Computed values

Crystal & Space group & System & Method & Result & measured \\
\hline
TaNb3W8 intermetallic & #8 & - & PBEsol & density of states within about 0.4 eV of the Fermi energy 0.453 states/eV per atom; G_Hill 121.9 GPa; VRH Young's modulus 318.7 GPa; highest zone-center phonon frequency of the computed cell 263.1 cm^-1; enthalpy of mixing ΔH_mix from the Cmcm end members TaW2 and NbW2 0.314 meV/atom; Hill-averaged Poisson ratio 0.308 & - \\
HfNi2Si2 & I4/mmm & Ru substituting for Hf, 1 in 5 & HSE06 & density of states within about 0.4 eV of the Fermi energy 0.352 states/eV per atom & - \\
Zn2Cd2S3Se & #25 & - & r2SCAN & bulk modulus K 66 GPa & - \\
Fe3Co7 intermetallic & #187 & - & PET-OMat-S (machine-learned potential) & G_Hill 75.74 GPa; VRH Young's modulus 179.5 GPa; C11 222.3 GPa; C12 74.25 GPa; C13 19.71 GPa; C33 193.8 GPa & - \\
Cu4In3Bi intermetallic & #25 & - & HSE06 & density of states within about 0.4 eV of the Fermi energy 0.326 states/eV per atom & - \\
hafnium niobium titanium carbide HfNbTi2C4 & #8 & (010) slab, t_film = 4.7 Å & r2SCAN+D3(BJ)-ATM & computed energy band gap 0.00 eV & - \\
Ti2Pt3Zn2 intermetallic & #166 & - & LDA & density of states within about 0.4 eV of the Fermi energy 0.593 states/eV per atom & - \\
SrCa4Au2 intermetallic & - & (001) thin film, around 8 Å in thickness, indices relative to the ordered structure's axes & AM05 & density of states within about 0.2 eV of the Fermi energy 0.562 states/eV per atom & - \\
sodium mercury tin selenide Na2HgSnSe4 & #82 & - & PBEsol & C13 23.89 GPa; C33 21.47 GPa; C44 11.24 GPa; Hill-averaged Poisson ratio 0.387; polycrystalline longitudinal elastic wave velocity v_l 2.625 km s⁻¹; polycrystalline transverse sound velocity 1.127 km s⁻¹ & - \\
TaS2H & #160 & Se(S) defect (site 1 of 2), 1 out of 14 & HSE06+D3(BJ) & computed largest energy gap near the Fermi level 2.684 eV; computed E_LUMO − E_HOMO 2.684 eV & - \\
cobalt nickel zinc germanide CoNiZnGe & #216 & (110) slab, t_film = 4.0 Å & MACE-MPA-0 (machine-learned potential) & surface energy per unit area 1.07 J/m2 & - \\
Mg6GaSn & P4/mmm & neutral Mg vacancy (next to 4 Ga and 8 Mg), 32-atom cell & HSE06 & density of states within about 0.4 eV of the Fermi energy 0.333 states/eV per atom & - \\
Co2ZnSi & P4/mmm & (110) surface, 11.4 Å film & PBEsol & electron work function 4.94 eV & - \\
gold aluminum sulfide AuAlS2 & #84 & (101) slab, t_film = 4.2 Å & WC & computed E_g^dir 1.875 eV & - \\
SnSi5C6 & R3 & Sb substituting for Si (site 2 of 3), 20% Sb & r2SCAN & a 5.591 Å; c lattice constant 16.19 Å; avg. dopant–NN distance (4 neighbors) 2.132 Å; change in cell volume per atom 9.076 % & - \\
ZnTe & P6422 & Si substituting for Zn, 16.7% Si & HSE06 & computed largest energy gap near the Fermi level 1.152 eV; computed E_LUMO − E_HOMO 1.152 eV & undoped ZnTe (F-43m): band gap = 2.3 eV (300 K) \\
Ag2HgGeSSe3(010) surface & #8 & t_film = 8.3 Å & PBEsol & E_vac − E_CBM 4.52 eV & - \\
L12 PtCu3 & - & Lu(Pt) defect, 1 out of 8 & r2SCAN & energy of substitution 0.41 eV & - \\
Mg5Rh6Bi intermetallic & #65 & - & HISS & density of states within about 0.4 eV of the Fermi energy 0.266 states/eV per atom & - \\
strontium scandium arsenide SrScAs & #129 & - & r2SCAN+D3(BJ)-ATM & ΔH_f -1.06 eV per atom & - \\
YPt2Ge2 & P4/nmm & neutral Pt vacancy (4-fold site), 30-atom cell & HSE06 & density of states within about 0.4 eV of the Fermi energy 0.390 states/eV per atom & - \\
yttrium boride YB & #166 & Y(i)^{0} defect, 28 atoms per supercell & r2SCAN+D3(BJ)-ATM & density of states within about 0.4 eV of the Fermi energy 0.588 states/eV per atom & - \\
Ca2PtPd3Al4 intermetallic & #115 & Pd(Pt)^{0} defect, 40-atom cell, chemical potentials of the pure elements & PET-MAD-S 1.6 (machine-learned potential) & formation enthalpy 0.68 eV & - \\
YAlGe & I4/mmm & neutral Y vacancy, 30-atom cell & mTASK & density of states within about 0.4 eV of the Fermi energy 0.306 states/eV per atom & - \\